## CdHgSSe in R3m
DFT (PBEsol) results
single-crystal elastic constant C44: 13.30 GPa
Poisson's ratio from the Hill-averaged bulk and shear moduli: 0.373
longitudinal sound velocity vl (polycrystalline): 3.403 km/s
transverse wave speed cT in a polycrystalline solid: 1.534 km/s
elastic Debye temperature θD: 172.2 K

## trigonal C5Si4Zr in P3m1
GFN1-xTB (tight binding) results
single-crystal elastic constant C44: -31.09 GPa

## rhombohedral AsBr6Li2Na in R-3
PET-OMat-S (machine-learned potential) results
single-crystal elastic constant C44: 4.32 GPa
Poisson's ratio from the Hill-averaged bulk and shear moduli: 0.269
longitudinal sound velocity vl (polycrystalline): 2.567 km/s
transverse wave speed cT in a polycrystalline solid: 1.444 km/s
elastic Debye temperature θD: 157.1 K

## AgCr4NiTe8 in F-43m
DFT (PBEsol) results
single-crystal elastic constant C44: 18.26 GPa
maximum site-projected spin moment: 2.893 Bohr magnetons
Poisson's ratio from the Hill-averaged bulk and shear moduli: 0.367
longitudinal sound velocity vl (polycrystalline): 3.691 km/s
transverse wave speed cT in a polycrystalline solid: 1.689 km/s
elastic Debye temperature θD: 196.0 K